First-principles data

At the r2SCAN+U level, NiCoMn$_2$O$_6$ (space group R3) shows a density of 5.61 g/cm³ and an energy above competing phases of 1 meV/atom.
According to r2SCAN+U, Li$_3$NbO$_4$ (space group I-42m) has a density of 3.26 g/cm³.
According to r²SCAN, CoTi$_3$I$_2$ (space group P6$_3$mc) has a density of 5.31 g/cm³, an energy above competing phases of 276 meV/atom, a cohesive energy of 3.87 eV/atom and a states at Fermi level of 0.14 per eV per atom.
According to r2SCAN+rVV10, AgCuSiTe3 (space group Cc) has a density of 5.84 g/cm³, an energy above competing phases of 29 meV/atom and a cohesive energy of 3.34 eV/atom.
At the r2SCAN+U level, Ni(ClO$_3$)$_2$ (space group P2$_1$) shows a density of 3.05 g/cm³ and an energy above competing phases of 74 meV/atom.
At the r2SCAN+U level, V$_2$SiO$_5$ (space group P-1) shows a density of 4.17 g/cm³ and an energy above competing phases of 14 meV/atom.
At the r²SCAN level, Pt$_3$B$_2$S$_6$ (space group P6/m) shows a density of 5.13 g/cm³, an energy above competing phases of 150 meV/atom and a cohesive energy of 4.66 eV/atom.
According to r2SCAN+rVV10, ordered CdTe<sub>0.25</sub>Se<sub>0.25</sub>S<sub>0.5</sub> (space group #121) has a density of 5.33 g/cm³, an energy above competing phases of 24 meV/atom and a cohesive energy of 2.76 eV/atom.
According to r²SCAN, LaB$_2$C$_2$ (space group P4/mbm) has a density of 5.28 g/cm³, an energy above competing phases of -80 meV/atom, a cohesive energy of 6.82 eV/atom and a states at Fermi level of 0.18 per eV per atom.
According to r²SCAN, Ti2NbVW2Zn (space group I4mm) has a density of 10.17 g/cm³, a cohesive energy of 5.49 eV/atom and a states at Fermi level of 1.01 per eV per atom.
According to r²SCAN, Ba3GaN3H2 (space group P21) has a density of 5.27 g/cm³, an energy above competing phases of 25 meV/atom and a cohesive energy of 3.80 eV/atom.
According to r²SCAN, ordered IrGa$_{0.5}$Al$_{0.5}$ (space group Fm-3m) has a density of 14.67 g/cm³, an energy above competing phases of 16 meV/atom, a cohesive energy of 5.89 eV/atom and a states at Fermi level of 0.24 per eV per atom.
Experimentally, InN (P63mc) has a cohesive energy of 3.86 eV per atom (heats of formation). Experimentally, InN (hexagonal, P63mc) has a density of 6.88 g/cm³ (298 K). At the r²SCAN level, InN (space group Pbam) shows a density of 6.73 g/cm³, an energy above competing phases of 30 meV/atom and a cohesive energy of 3.66 eV/atom.
At the r²SCAN level, ZnRh<sub>8</sub>GeSi<sub>2</sub> (space group Pm) shows a density of 10.51 g/cm³, an energy above competing phases of 35 meV/atom, a cohesive energy of 5.39 eV/atom and a states at Fermi level of 0.64 per eV per atom.
According to r2SCAN+rVV10, LiBeSb (space group R3m) has a density of 4.54 g/cm³, an energy above competing phases of -8 meV/atom and a cohesive energy of 3.10 eV/atom.
According to r²SCAN, Ba$_3$Al$_2$ThO$_8$ (space group P2$_1$/c) has a density of 5.85 g/cm³, an energy above competing phases of 51 meV/atom and a cohesive energy of 6.31 eV/atom.
According to r2SCAN+rVV10, K$_4$Pr$_2$Se$_3$S$_4$ (space group P2) has a density of 3.57 g/cm³ and an energy above competing phases of 23 meV/atom.
According to r²SCAN, Sr$_2$OCl$_2$ (space group Ibam) has a density of 3.49 g/cm³, an energy above competing phases of 32 meV/atom and a cohesive energy of 4.71 eV/atom.
At the r2SCAN+rVV10 level, AgAuAs$_2$Te$_2$ (space group P2$_1$) shows a density of 7.78 g/cm³, an energy above competing phases of 104 meV/atom and a cohesive energy of 2.97 eV/atom.
According to r²SCAN, AlZr2S4 (space group Fd-3m) has a density of 3.95 g/cm³, an energy above competing phases of 95 meV/atom, a cohesive energy of 5.37 eV/atom and a states at Fermi level of 0.61 per eV per atom.
At the r²SCAN level, CaIr$_5$ (space group P6/mmm) shows a density of 16.04 g/cm³, an energy above competing phases of 217 meV/atom, a cohesive energy of 6.34 eV/atom and a states at Fermi level of 1.33 per eV per atom.
Experiment gives WO2 (monoclinic, P21/c) a density of 10.8 g/cm³ (298 K) and a cohesive energy of 6.6854 eV per atom (0 K). According to r²SCAN, WO2 (space group P21/m) has a density of 9.69 g/cm³, an energy above competing phases of 251 meV/atom, a cohesive energy of 6.39 eV/atom and a states at Fermi level of 0.20 per eV per atom.
According to r2SCAN+U, CsCuO (space group I4/mmm) has a density of 4.82 g/cm³ and an energy above competing phases of -53 meV/atom.
According to r²SCAN, Hf$_4$CN$_3$ (space group P6$_3$mc) has a density of 13.46 g/cm³, an energy above competing phases of 17 meV/atom, a cohesive energy of 7.65 eV/atom and a states at Fermi level of 0.23 per eV per atom.
At the r²SCAN level, CaFeO$_3$ (space group P2$_1$/m) shows a density of 4.50 g/cm³, an energy above competing phases of 74 meV/atom and a cohesive energy of 5.26 eV/atom.
At the r2SCAN+rVV10 level, NaZn$_2$Bi$_2$ (space group P-3m1) shows a density of 7.15 g/cm³, an energy above competing phases of 61 meV/atom, a cohesive energy of 2.03 eV/atom and a states at Fermi level of 0.33 per eV per atom.
Experimentally, As2S3 (monoclinic, P21/c) has a density of 3.43 g/cm³. Experimentally, As2S3 (phase not stated) has a cohesive energy of 3.32 eV per atom (heats of formation). According to r2SCAN+rVV10, As$_2$S$_3$ (space group P3$_1$) has a density of 3.16 g/cm³, an energy above competing phases of 35 meV/atom and a cohesive energy of 3.21 eV/atom.
According to r2SCAN+rVV10, 2H-VS$_2$ has a density of 3.59 g/cm³, an energy above competing phases of 14 meV/atom and a cohesive energy of 4.75 eV/atom.
According to r²SCAN, SrMg$_3$Zn$_2$ (space group P6/mmm) has a density of 3.42 g/cm³, an energy above competing phases of -1 meV/atom, a cohesive energy of 1.80 eV/atom and a states at Fermi level of 0.44 per eV per atom.
According to r²SCAN, HfTi$_3$N (space group Pmn2$_1$) has a density of 7.18 g/cm³, an energy above competing phases of 53 meV/atom, a cohesive energy of 5.88 eV/atom and a states at Fermi level of 0.59 per eV per atom.
According to r2SCAN+rVV10, KIn4(PF6)4I (space group I4) has a density of 3.71 g/cm³, an energy above competing phases of 63 meV/atom and a cohesive energy of 4.03 eV/atom.
According to r²SCAN, Nb$_2$O$_3$ (space group C2/c) has a density of 6.87 g/cm³, an energy above competing phases of 39 meV/atom, a cohesive energy of 6.82 eV/atom and a states at Fermi level of 0.22 per eV per atom.